Computed values

Crystal; Symmetry; Method; E_form [eV/atom]
Ti6C2N; P42/mnm; r2SCAN; -0.99
AlIrO3; P63/mmc; r2SCAN; -1.96
Zr2PON; P-3m1; r2SCAN+rVV10; -2.25
CsBaSi2NH6F22; P1; r2SCAN; -2.33
InVO3; Cc; r2SCAN+U; -2.18
LaGa3O6; P21/c; r2SCAN; -2.46
WNF; P3; r2SCAN; -1.27
InRhVO6; Pmmn; r2SCAN; -1.79